DFT results

At the r2SCAN+U+rVV10 level, CuSb₂Xe₄F₂₀ (space group I4̄) shows a principal EFG component V_zz at the Cu site of -25.2 ×10²¹ V/m², a Cu quadrupolar asymmetry parameter η_Q of 0.00, an unsigned quadrupole coupling constant (QCC) of Cu of 134 MHz, a highest Cu NQR frequency of 66.9 MHz, a principal EFG component V_zz at the Xe site of 255 ×10²¹ V/m² and a Xe quadrupolar asymmetry parameter η_Q of 0.01.
According to r2SCAN+rVV10, C₁₄H₁₀Cl₂N₂O (space group P1̄) has a principal EFG component V_zz at the O site of -14.3 ×10²¹ V/m², an O quadrupolar asymmetry parameter η_Q of 0.36, an unsigned quadrupole coupling constant (QCC) of O of 8.86 MHz and a highest O NQR frequency of 2.59 MHz.
According to r2SCAN, Sc₂ZrCo (space group Imm2) has a principal EFG component V_zz at the Zr site of 10.6 ×10²¹ V/m², a Zr quadrupolar asymmetry parameter η_Q of 0.22, an unsigned quadrupole coupling constant (QCC) of Zr of 45.2 MHz, a highest Zr NQR frequency of 13.4 MHz, a principal EFG component V_zz at the Co site of -3.72 ×10²¹ V/m² and a Co quadrupolar asymmetry parameter η_Q of 0.26.
At the r2SCAN level, ScMgNi₂ (space group P4/mmm) shows a principal EFG component V_zz at the Sc site of 0.35 ×10²¹ V/m², a Sc quadrupolar asymmetry parameter η_Q of 0.00, an unsigned quadrupole coupling constant (QCC) of Sc of 1.84 MHz, a highest Sc NQR frequency of 0.395 MHz, a principal EFG component V_zz at the Mg site of 0.00 ×10²¹ V/m² and a principal EFG component V_zz at the Ni site of -0.78 ×10²¹ V/m².
At the r2SCAN+U level, MnFe₃(PO₄)₄ (space group Pmn2₁) shows a principal EFG component V_zz at the Mn site of 2.72 ×10²¹ V/m², a Mn quadrupolar asymmetry parameter η_Q of 0.50, an unsigned quadrupole coupling constant (QCC) of Mn of 21.7 MHz and a highest Mn NQR frequency of 6.22 MHz.
At the r2SCAN+rVV10 level, Ba₃GaSe₄Cl (space group Pnma) shows a principal EFG component V_zz at the Ga site of -2.21 ×10²¹ V/m², a Ga quadrupolar asymmetry parameter η_Q of 0.42, an unsigned quadrupole coupling constant (QCC) of Ga of 9.12 MHz, a highest Ga NQR frequency of 4.69 MHz, a principal EFG component V_zz at the Cl site of -2.46 ×10²¹ V/m² and a Cl quadrupolar asymmetry parameter η_Q of 0.85.
At the r2SCAN level, KLiBeF4 (space group P63) shows a principal EFG component V_zz at the K site of -1.85 ×10²¹ V/m², a K quadrupolar asymmetry parameter η_Q of 0.00, an unsigned quadrupole coupling constant (QCC) of K of 2.70 MHz, a highest K NQR frequency of 1.35 MHz, a principal EFG component V_zz at the Li site of 0.054 ×10²¹ V/m² and a Li quadrupolar asymmetry parameter η_Q of 0.00.
At the r2SCAN level, Sr₂ScNbO₆ (space group C2/m) shows a principal EFG component V_zz at the Sr site of -3.59 ×10²¹ V/m², a Sr quadrupolar asymmetry parameter η_Q of 0.48, an unsigned quadrupole coupling constant (QCC) of Sr of 26.5 MHz, a highest Sr NQR frequency of 4.34 MHz, a principal EFG component V_zz at the Sc site of -0.55 ×10²¹ V/m² and a Sc quadrupolar asymmetry parameter η_Q of 0.67.